Calculated properties

| Compound | Symmetry | System | Functional | Remark | Result |
|---|---|---|---|---|---|
| HfTiNi2Si2 | Amm2 | -1.5% biaxial strain in the (001) plane | r2SCAN | - | computed energy band gap 0.00 eV |
| PdRu5Ge3 | Amm2 | - | SCAN+rVV10 | doubtful: it includes the strain energy of another functional's geometry | formation energy -0.08 eV/atom |
| Lu3NbO7 | Pnma, #62 | - | mBEEF | - | hole conductivity effective mass (directional harmonic mean) 1.893 m_0 |
| ScBiS3 | R3c | +2% biaxial strain in the (0001) plane | PBEsol | doubtful | electron effective mass m* 0.71 m_0 |